ordered In0.5Ga0.5Se [P-6m2, No. 187] by PET-OMat-S+D3(BJ) (machine-learned potential) → formation energy from the elements -0.51 eV/atom
Nb2Al2Sr3BaO12 [I4mm, No. 107] by SevenNet-l3i5 (machine-learned potential) → formation energy from the elements -2.88 eV/atom
W6Al [Fmmm, No. 69] by PET-OMAD-S (machine-learned potential) → formation energy from the elements 0.02 eV/atom
AlGaCu2S4 [I-4, No. 82] by DFT-PBE → formation energy from the elements -0.70 eV/atom
TiZr2HfN4 [Imma, No. 74], ordered Imma structure with 62% unlike-atom pairs by DFT-PBE → formation energy from the elements -1.73 eV/atom
Co3Cu [P-6m2] by DFT-r2SCAN (remark: doubtful: it includes the strain energy of another functional's geometry) → formation energy from the elements 0.08 eV/atom
ordered Mg0.5Cd0.5O [R-3m, No. 166] by DFT-r2SCAN → formation energy from the elements -2.09 eV/atom
CoAs6Te2 [P-62m] by DFT (LDA) → formation energy from the elements 0.19 eV/atom
D023 InPd3, initially I4/mmm, polymorph 1 by DFT-PBE (remark: doubtful: it includes the strain energy of another functional's geometry) → formation energy from the elements -0.42 eV/atom
MgSnO2 [P4mm] by DFT-r2SCAN (remark: doubtful: it includes the strain energy of another functional's geometry) → formation energy from the elements -1.96 eV/atom
cubic antiperovskite ZnMn3C, ferromagnetic configuration by DFT-PBE → formation energy from the elements -0.03 eV/atom
Co4Ru2MoW [Amm2, No. 38] by DFT-r2SCAN (remark: doubtful: it includes the strain energy of another functional's geometry) → formation energy from the elements 0.06 eV/atom
GaIn3As2Sb2 [Cm, No. 8] by WC → formation energy from the elements -0.14 eV/atom
AlGaInSb3 [Cm, No. 8] by MACE-MPA-0 (machine-learned potential) → formation energy from the elements -0.14 eV/atom
MgZnGe2O6 [Cm] by MACE-MPA-0 (machine-learned potential) → formation energy from the elements -1.82 eV/atom
AlRuLa2O6 [P4/mmm, No. 123] by DFT-PBEsol → formation energy from the elements -2.71 eV/atom
In2GaAlP4 [Cm] by DFT-PBEsol → formation energy from the elements -0.33 eV/atom
WTa2C3 [C2/m, No. 12] by revPBE (remark: doubtful: it includes the strain energy of another functional's geometry) → formation energy from the elements -0.36 eV/atom
ScTaFe4 [P-6m2], spins ferromagnetic by DFT-PBEsol → formation energy from the elements -0.25 eV/atom
SiC [P3m1, No. 156] by PBE+rVV10L → formation energy from the elements -0.28 eV/atom [observed: SiC (β, F-43m): formation enthalpy -65.27 kJ/mol (298.15 K)]
ZrSi3C3Sn [P3m1, No. 156] by PET-OMAD-S (machine-learned potential) → formation energy from the elements 0.27 eV/atom
Li2CaZrO4 [P-3m1] by DFT (LDA) → formation energy from the elements -2.98 eV/atom
AlNiCoTi [Pmmm, No. 47] by MACE-MPA-0 (machine-learned potential) (remark: doubtful: it relaxed to a cell whose proportions differ from the given one's by over 8%) → formation energy from the elements -0.52 eV/atom
PbGe3 [P3m1, No. 156] by revPBE+D3(BJ) → formation energy from the elements 0.24 eV/atom